Calculated properties

With r2SCAN, we obtain for the Mg<sub>3</sub>Zn<sub>2</sub>O<sub>5</sub>(010) surface [Immm] (slab thickness = 8.6 Å) a surface energy of 0.99 J/m2.
Calculations on the PdNiSi<sub>2</sub>(010) surface [Pmn2<sub>1</sub>] (slab thickness = 5.4 Å) with PBEsol yield a surface energy of 1.94 J/m2.
Calculations on a (110) slab of stishovite (SiO<sub>2</sub>) [P4<sub>2</sub>/mnm] (slab thickness = 8.9 Å) with PBEsol yield a surface energy of 1.43 J/m2. In the lab, SiO2 (amorphous) shows a mean surface energy of 0.27 J/m² (surface enthalpy).
Calculations on the PtCdPb(110) surface [F-43m] (slab thickness = 4.6 Å) with PBEsol yield a surface energy of 0.80 J/m2.
With LDA, we obtain for the In<sub>3</sub>N<sub>2</sub>As(100) surface [Imm2] (slab thickness = 3.7 Å) (remark: doubtful: it includes the strain energy of another functional's geometry) a surface energy of 0.80 J/m2.
Calculations on the (001) surface of W2MoSi6 [C222] (19.8 Å film) with r²SCAN+D3(BJ) yield a surface energy of 2.58 J/m2.
With PW91, we obtain for the delta′-NbN(10-10) surface (slab thickness = 10.3 Å) (remark: doubtful: it includes the strain energy of another functional's geometry) a surface energy of 2.23 J/m2.
With PBEsol, we obtain for a (0001) slab of hematite (Fe<sub>2</sub>O<sub>3</sub>) (slab thickness = 8.8 Å) (remark: doubtful) a surface energy of 1.36 J/m2. As measured, Fe2O3 (R-3c) has a mean surface energy of 1.35 J/m² (300 K).